| formula | case | method | remark | core-level C 1s binding-energy shift (relative to C bonded to H, 2 C and Mg in gaseous MgCp2, after adding the adsorbate-free surface's work function) [eV] | initial-state part of the C 1s shift (relative to C bonded to H, 2 C and Mg in gaseous MgCp2, after adding the adsorbate-free surface's work function) [eV] | final-state (screening) part of the C 1s shift (relative to C bonded to H, 2 C and Mg in gaseous MgCp2, after adding the adsorbate-free surface's work function) [eV] |
|---|---|---|---|---|---|---|
| bare Cu(111) | C atom (bonded to H, 2 C and Mg; one of 4 alike) of intact adsorbed MgCp2, coverage 1.14 per nm² | r2SCAN ΔSCF on r2SCAN+rVV10 geometries | not checked against measurements; partly dissociated, with a bond stretched by over 18%; at best metastable, as a reacted form is lower | -1.05 | 1.05 | -2.10 |